We ran PBEsol on monoclinic (P21/c) HfO2 with Al on 12.5% of the cation sites and compensating vacancies on 3.12% of the O sites, with the dopants filling adjacent cation planes in turn, normal to the polar phase's a axis (σ = 0, Hf₂₈Al₄O₆₂ supercell) and found that its mean strain-clamped static permittivity, electronic plus ionic is 17.9, its lowest principal static κ at fixed strain is 14.9, its intermediate principal static κ at fixed strain is 18.8 and its ε_max^S (static, largest principal value) is 19.9.
When polar orthorhombic HfO₂ containing Si on 6.25% of cation sites and uncompensated V_O on 3.12% of O sites (no applied stress, one SQS realization with cell contents Hf₃₀Si₂O₆₂) is calculated with PBEsol (remark: not checked against measurements), the mean strain-clamped static permittivity, electronic plus ionic is 23.0, the one third of the trace of the optical dielectric tensor is 5.54, the long-axis (a) static dielectric constant, strain-clamped is 20.0, the static relative permittivity εr along the b axis at constant strain is 25.0 and the static relative permittivity εr along the polar c-axis at constant strain is 24.1.
We ran r2SCAN on monoclinic (P21/c) HfO2 with Mg on 6.25% of the cation sites and compensating vacancies on 3.12% of the O sites (clamped to the polar phase's (111) plane at 0% biaxial strain, in its own lowest orientation, one quasi-random Hf30Mg2O62 cell) (remark: not checked against measurements; the monoclinic phase is strongly distorted) and found that its mean strain-clamped static permittivity, electronic plus ionic is 24.5, its clamped static ε⊥, with the long axis at approx. 55° and the twofold axis at approx. 55° to the film normal and the normal within its acute angle is 20.6, its one third of the trace of the optical dielectric tensor is 4.41, its lowest principal static κ at fixed strain is 15.4, its intermediate principal static κ at fixed strain is 22.0 and its ε_max^S (static, largest principal value) is 36.0.
We ran r2SCAN+rVV10 on vacancy-compensated Ba-doped ZrO₂ (monoclinic, P21/c) with 6.25% Ba on cation sites and 3.12% vacancies on O sites (no applied stress, one SQS realization with cell contents Zr₃₀Ba₂O₆₂) and found that its mean strain-clamped static permittivity, electronic plus ionic is 20.4, its lowest principal static κ at fixed strain is 16.9, its intermediate principal static κ at fixed strain is 22.0 and its ε_max^S (static, largest principal value) is 22.2.
We ran LDA on charge-compensated Gd/Ti co-doped polar orthorhombic HfO₂ (Pca2_1) with Gd on 6.25% and Ti on 3.12% of cation sites and vacancies on 1.56% of O sites (no applied stress, one SQS realization with cell contents Hf₂₉Gd₂TiO₆₃) and found that its mean strain-clamped static permittivity, electronic plus ionic is 22.5, its long-axis (a) static dielectric constant, strain-clamped is 19.5, its static relative permittivity εr along the b axis at constant strain is 24.0 and its static relative permittivity εr along the polar c-axis at constant strain is 24.1.
We ran LDA on tetragonal (P42/nmc) ZrO2 with Ga on 6.25% of the cation sites and compensating vacancies on 1.56% of the O sites (clamped to the polar phase's (111) plane at +1% biaxial strain, in its own lowest orientation, one quasi-random Zr30Ga2O63 cell) (remark: the same calculation in r2SCAN+rVV10 missed its lab check) and found that its mean strain-clamped static permittivity, electronic plus ionic is 43.3, its static εzz at fixed strain, z along the film normal and the fourfold axis at about 55° to z is 33.4, its lowest principal static κ at fixed strain is 20.7, its intermediate principal static κ at fixed strain is 43.1 and its ε_max^S (static, largest principal value) is 66.1.
When polar orthorhombic (Pca21) Hf0.5Zr0.5O2 with S on 6.25% of the anion sites (no applied stress, one SQS realization with cell contents Hf₁₆Zr₁₆O₆₀S₄) is calculated with HSE06, the mean strain-clamped static permittivity, electronic plus ionic is 25.2, the long-axis (a) static dielectric constant, strain-clamped is 21.8, the static relative permittivity εr along the b axis at constant strain is 25.0 and the static relative permittivity εr along the polar c-axis at constant strain is 28.7.
We ran r2SCAN on monoclinic (P21/c) Hf0.5Zr0.5O2 with Ba on 3.12% of the cation sites and compensating vacancies on 1.56% of the O sites (clamped to the polar phase's (111) plane at -1% biaxial strain, in its own lowest orientation, one quasi-random Zr16Hf15BaO63 cell) (remark: not checked against measurements; the monoclinic phase is strongly distorted) and found that its mean strain-clamped static permittivity, electronic plus ionic is 24.8, its clamped static ε⊥, with the long axis at approx. 55° and the twofold axis at approx. 55° to the film normal and the normal within its acute angle is 22.8, its one third of the trace of the optical dielectric tensor is 4.67, its lowest principal static κ at fixed strain is 17.6, its intermediate principal static κ at fixed strain is 23.8 and its ε_max^S (static, largest principal value) is 33.0.
When rutile-structured TiO₂ ((100) film clamped to the lattice of IrO2, space group Pnn2, the ideal rutile cell's axes, single domain at 0 K and fixed strain) is calculated with r2SCAN+rVV10 with PBEsol's Born charges and ε∞ (remark: this method missed its lab check; the cell is polar, so this may be a frozen ferroelectric's response; undoped rutile TiO2 comes out much too soft), the average total (electronic + ionic) dielectric constant is 71.3, the out-of-plane static dielectric constant is 85.5, the static dielectric tensor component εaa is 85.5, the b-axis static dielectric constant is 80.8 and the static permittivity εc is 47.6.
We ran r2SCAN+rVV10 on tetragonal (P42/nmc) ZrO2 with Si on 3.12% of the cation sites and uncompensated vacancies on 3.12% of the O sites (stress-free, one quasi-random Zr31SiO62 cell) (remark: this method missed its lab check) and found that its mean strain-clamped static permittivity, electronic plus ionic is 39.7, its lowest principal static κ at fixed strain is 20.7, its intermediate principal static κ at fixed strain is 48.8 and its ε_max^S (static, largest principal value) is 49.7.
When tetragonal (P42/nmc) ZrO2 with La on 3.12% of the cation sites and Ta on 3.12% of the cation sites (stress-free, one quasi-random Zr30LaTaO64 cell) is calculated with r2SCAN+rVV10 (remark: this method missed its lab check), the mean strain-clamped static permittivity, electronic plus ionic is 56.6, the lowest principal static κ at fixed strain is 19.6, the intermediate principal static κ at fixed strain is 66.9 and the ε_max^S (static, largest principal value) is 83.1.
We ran HSE06 on polar orthorhombic (Pca21) Hf₀.₅Zr₀.₅O₂ with Sb on 12.5% of the cation sites and compensating vacancies on 3.12% of the O sites (no applied stress, one SQS realization with cell contents Hf₁₄Zr₁₄Sb₄O₆₂) and found that its mean strain-clamped static permittivity, electronic plus ionic is 32.4, its long-axis (a) static dielectric constant, strain-clamped is 24.9, its static relative permittivity εr along the b axis at constant strain is 30.0 and its static relative permittivity εr along the polar c-axis at constant strain is 42.3.
We ran HSE06 on Sn-doped t-HfO₂ (P42/nmc) with 3.12% cation substitution and 3.12% of O sites vacant, the vacancies left uncompensated (no applied stress, one SQS realization with cell contents Hf₃₁SnO₆₂) (remark: the same calculation in r2SCAN+rVV10 missed its lab check; the tetragonal cell is distorted, and is tetragonal only on average; the cell is held, and may deform if free; linear only in small fields; functionals disagree widely) and found that its mean strain-clamped static permittivity, electronic plus ionic is 27.7, its lowest principal static κ at fixed strain is 18.7, its intermediate principal static κ at fixed strain is 30.9 and its ε_max^S (static, largest principal value) is 33.4.
We ran LDA on anatase-phase TiO₂ in which 1 Y and 1 Sb replace Ti atoms in a cell of 8 formula units (minimum-energy arrangement among those tried, cell and ions relaxed to zero stress, Cm, a ≤ b along the undistorted anatase axes, single-domain state, fixed cell, 0 K) (remark: the same calculation in r2SCAN+rVV10 missed its lab check; functionals disagree on whether it's polar; the cell is polar, so this may be a frozen ferroelectric's response) and found that its average total (electronic + ionic) dielectric constant is 48.0, its static dielectric tensor component εaa is 32.1, its b-axis static dielectric constant is 92.6 and its static permittivity εc is 19.3.
When tetragonal (P42/nmc) ZrO2 with Sc on 6.25% of the cation sites and compensating vacancies on 1.56% of the O sites (clamped to the polar phase's (111) plane at -3% biaxial strain, in its own lowest orientation, one quasi-random Zr30Sc2O63 cell) is calculated with r2SCAN+rVV10 (remark: this method missed its lab check; the tetragonal cell is distorted, and is tetragonal only on average), the mean strain-clamped static permittivity, electronic plus ionic is 28.1, the static εzz at fixed strain, z along the film normal and the fourfold axis at about 55° to z is 30.3, the lowest principal static κ at fixed strain is 18.0, the intermediate principal static κ at fixed strain is 28.8 and the ε_max^S (static, largest principal value) is 37.5.
When polar orthorhombic (Pca21) ZrO₂ with Sr on 6.25% of the cation sites and compensating vacancies on 3.12% of the O sites ((001) thin film under +2% biaxial strain, one quasirandom Zr₃₀Sr₂O₆₂ supercell) is calculated with r2SCAN (remark: not checked against measurements), the mean strain-clamped static permittivity, electronic plus ionic is 29.8, the clamped out-of-plane dielectric constant of the film (static) is 32.4, the one third of the trace of the optical dielectric tensor is 4.87, the long-axis (a) static dielectric constant, strain-clamped is 25.2, the static relative permittivity εr along the b axis at constant strain is 31.9 and the static relative permittivity εr along the polar c-axis at constant strain is 32.4.